{"compound": "PtNi5", "space_group": "C2/m, No. 12", "method": "GGA-PBEsol", "electronic density of states near the Fermi level (within about 0.2 eV) [states/eV per atom]": 1.601, "spin polarization ratio near the Fermi energy [%]": -76.36, "max. atomic spin moment m_s [μ_B]": 0.764}
{"compound": "rock-salt PbSe", "space_group": "Fm-3m", "system": "neutral Pb vacancy, 32-atom cell", "method": "GGA-PBEsol", "calculated occupied-unoccupied gap [eV]": 0.000}